With r²SCAN+rVV10, we obtain for the reaction O-H* + Ta(OEt)5 → O-Ta(OEt)4* + EtOH (first ligand exchange) on α-cristobalite SiO2(101) with 4.9 single silanols per nm² (1.63 nm² cell) an E_HOMO (slab, vs. vacuum, after reaction, any gas product removed) of -6.61 eV, a slab LUMO energy relative to vacuum after the reaction step (any gaseous product removed) of -1.47 eV and a post-step minus pre-step surface dipole moment per cell (outward positive, any released gas excluded) of 0.70 e Å.